DFT results

[DFT (PBEsol)] Ni4In3Si3 [Pm]: ΔHf = -0.26 eV per atom
[PET-OMat-S (machine-learned potential)] AlScBN3 [P-3m1, #164]: ΔHf = -0.63 eV per atom
[DFT (PBE)] rutile NbO2 (remark: doubtful: it includes the strain energy of another functional's geometry): ΔHf = -2.55 eV per atom [measured: formation enthalpy -797 kJ/mol (rutile type)]
[DFT (PBE)] CoMg2 [P-3m1]: ΔHf = 0.24 eV per atom
[DFT-LDA] Hf3VAlSi3 [Pm]: ΔHf = -0.66 eV per atom
[DFT (PBEsol)] Sn6SiO8 [P63mc] (remark: doubtful: it includes the strain energy of another functional's geometry): ΔHf = -1.59 eV per atom
[MACE-MPA-0 (machine-learned potential)] chromium niobium nitride (CrNbN2) [P4/mmm, #123]: ΔHf = -0.65 eV per atom
[rev-vdW-DF2] GeBiGaTe4, isolated sheet: ΔHf = -0.11 eV per atom